First-principles data

crystal & symmetry & case & lab value & functional & remark & result \\
\hline
(11-20)-oriented Al2O3 surface & R-3 & 7.2 Å thick & - & r2SCAN meta-GGA & - & IP 7.56 eV \\
alpha-Ti & P63/mmc & (0001) surface, 9.3 Å film & Ti (P63/mmc): mean surface energy 1.7 J/m² & MACE-MPA-0 (machine-learned potential) & - & surface formation energy 1.87 J m-2 \\
Cs2O & Pnnm & (001) surface, 10.5 Å film & Cs2O (R-3m): electron affinity 0.6 eV & DFT (PBEsol) & - & electron affinity (EA) 1.31 eV \\
AlIn & P4/mmm & Zn substituting for In, 1 in 16 & - & r2SCAN meta-GGA & - & substitution energy E_sub 0.03 eV \\
CdZn & P-6m2 & (11-20) surface, 5.8 Å film & - & DFT (PBE) & - & electronic density of states near the Fermi level (within about 0.2 eV) 0.453 states/eV per atom \\
(11-20)-oriented ordered Ga0.4Al0.6As0.8Sb0.2 surface & R3m & 6.2 Å thick & - & PBE+D3(BJ) & - & IP 5.02 eV \\
ordered HfSe1.75Te0.25 & Pm & - & - & r²SCAN+D3(BJ) & - & formation energy -1.49 eV per atom \\
MnHgTe2 & R3m & - & - & DFT (PBEsol) & not the ground state & atomic volume 32.1 A^3/atom \\
(11-20)-oriented Ga2AlAs3 surface & P3m1 & 10.1 Å thick & - & PBE+D3(BJ) & - & electron affinity (EA) 4.30 eV \\
ordered ZnGa0.5Al1.5O4 & R-3m & Cu_{Zn} center, 1/4 substitution & - & PBE+D3(BJ) & doubtful: it includes the strain energy of another functional's geometry & substitution energy E_sub 2.54 eV \\
ordered Ni3Ge0.5Si0.5 & P4/mmm & - & - & SevenNet-0 (machine-learned potential) & - & atomic volume 11.0 A^3/atom \\
(1 0 0)-oriented WMoN surface & I-4m2 & 6.3 Å thick & - & r2SCAN meta-GGA & - & electronic density of states near the Fermi level (within about 0.2 eV) 0.506 states/eV per atom \\
ordered In0.25Ga0.25Al0.5N & Cm & - & - & PET-OMAD-S+D3(BJ) (machine-learned potential) & - & atomic volume 11.7 A^3/atom \\
α-NaS & P-62m & (10-10) surface, 11.0 Å film & - & DFT (PBE) & - & electron affinity (EA) 3.45 eV \\
Ti3Ta3Al2C4 & P3m1 & - & - & DFT (PBE) & - & unit-cell parameter a 3.098 Å; lattice parameter c 18.77 Å \\
InAg3O2 & R-3m & Mg_{In} center, 1/4 substitution & - & DFT (PBE) & - & substitution energy E_sub -1.67 eV \\
YCl & R-3m & - & - & r²SCAN+rVV10 & doubtful: it includes the strain energy of another functional's geometry & formation energy -1.75 eV per atom \\
(0001)-oriented Mg3Sn surface & P6_3/mmc & 7.8 Å thick & - & DFT (PBE) & doubtful & electronic density of states near the Fermi level (within about 0.2 eV) 0.568 states/eV per atom \\
(0 0 1)-oriented Co2NiSi6 surface & Immm & 22.5 Å thick & - & DFT-LDA & - & average nearest-neighbor distance 2.281 Å; separation of the film's two opposite outermost atomic planes 20.66 Å; shortest interatomic contact 2.243 Å \\
Sr2GaSbO6 & I4/m & V_{O} (q = 0) center (4-fold site), supercell size: 40 atoms, reference: pure elements & - & r2SCAN meta-GGA & - & E_form 3.93 eV \\
Hf3Ge2 & P4/mbm & - & - & DFT-LDA & - & electronic density of states near the Fermi level (within about 0.4 eV) 0.646 states/eV per atom \\
(1 0 0)-oriented GaAl2P3 surface & Imm2 & 7.7 Å thick & - & BLYP+D3(BJ) & - & calculated direct band gap 1.733 eV \\
(0 0 1)-oriented Th2S3-type Ti2O3 surface & - & 8.1 Å thick & - & DFT (PBEsol) & - & surface formation energy 2.07 J m-2 \\
Mg2AgCuSb2 & R3m & neutral Sb-on-Ag antisite, 24-atom cell, from the pure elements & - & PBE+D3 & doubtful: it includes the strain energy of another functional's geometry & E_form 2.09 eV \\